DFT-PBEsol run on wurtzite lithium bromide (P63mc, No. 186), ε_[1-100] = -3%, uniaxial finished: mean transverse strain = 1.138 %
DFT (r2SCAN) run on niobium(V) oxide (Pbam, No. 55), ε_[010] = -0.5%, uniaxial finished: mean transverse strain = 0.351 %